According to optB88-vdW//rev-vdW-DF2, CO* → C* + O* on F-precovered Mo(110) (10.7 F atoms/nm²) (1.12 nm² cell) (remark: the same calculation in rev-vdW-DF2 missed its lab check on clean surfaces' barriers; the layer has a lower arrangement that the search missed; any barrier to entering the layer is left out) has an apparent activation energy relative to the gas-phase reactant of -0.25 eV.
At the r²SCAN ΔSCF on HSE06 geometries level, an O atom (bonded to 2 Si at 1.62 to 1.64 Å with an angle of 157°; 1.6 Å from the defect's centre; 0.1 Å into the Si from the Si/SiO2 interface at the channel's upper face) at a Si dangling bond (backed by two Si and one O) (charge 0; spin moment 1 μB; 0.6 Å into the Si from the Si/SiO2 interface at the channel's upper face) in a stack of film of Al2O3 on SiO2-covered Si(001) (remark: atoms' shifts narrowly missed their lab check; one small model of the interface; the mean of any spin-split line) shows an O 1s core-level shift relative to the same atom in the defect-free structure of -0.09 eV.
At the r²SCAN+rVV10 level, the reaction S-S + CH3OH → S-OCH3 + H-S of one molecule with one S-S bond in amorphous GeS2 (at one 2.06 Å bond picked for a low transition state, with the attacked S bonded to 1 S and 1 Ge, and the leaving S to 1 S and 1 Ge at an angle of 100° to the bond) (remark: this method missed its lab check on reaction energies; a learned potential made the glass; other bonds change too) shows a Gibbs free energy of reaction at 25 °C with each gas at 1 bar of 1.64 eV, a Gibbs free energy of reaction at 400 °C with each gas at 1 bar of 2.30 eV and a Gibbs free energy of reaction at 900 °C with each gas at 1 bar of 3.12 eV.
At the HSE06 ΔSCF on r²SCAN+rVV10 geometries level, an F atom (bonded to Ta, and to Hf of the surface; F-Ta 2.19 Å, F-surface Hf 2.10 Å) of intact adsorbed TaF5 on OH-terminated m-HfO2(-111) (terminal OH: 2.3 nm⁻², bridging OH: 2.3 nm⁻²) (coverage 0.76 per nm²) (remark: not checked against measurements; partly dissociated, with a bond stretched by over 18%; a bond of the surface opens) shows a F 1s BE shift from the 5-atom average of F bonded to Ta in gas-phase TaF5 of -3.06 eV.
According to r²SCAN+rVV10, an interstitial argon atom in Bi3SbTe6 [R-3m, rhombohedral] (an ordered alloy) has a Bader charge of the Ar atom in charge state 0 of -0.11 e.
According to DFT-r2SCAN, B migration by the interstitial mechanism in Ti5Si3 [P63/mcm] (at the highest saddle for diffusion along [001], B next to 3 Ti and 1 Si) (remark: rough, from a coarse k-mesh) has a relaxation volume ΔV_rel of 8.2 Å^3.
According to DD-PBE0 on HSE06 geometries, Ca on Al's site next to interstitial H in wurtzite AlN [P63mc] (charge -1, spin 1/2, about Cs symmetry, nucleus: Al with 4 N at 1.88 to 1.90 Å, 4.02 Å from the atom with the most spin) (remark: this charge is never the stable one) has a ²⁷Al quadrupolar coupling constant of 2.01 MHz and a site spin magnetisation (Voronoi-cell integration) of 0.009 electrons.
At the HSE06 on r²SCAN geometries level, an O atom (bonded to 3 In; 3.86 Å from the defect) at interstitial H (charge +1; as a hydroxyl; nearest metals In at 2.5 Å, Ga at 2.6 Å, In at 2.7 Å, In at 2.7 Å and In at 2.7 Å) in amorphous phase of In-Ga-Zn-O with 3:1:1 cation stoichiometry (remark: such values missed their lab check; a learned potential made the glass) shows a ¹⁷O NMR quadrupolar coupling parameter C_Q of 5.69 MHz.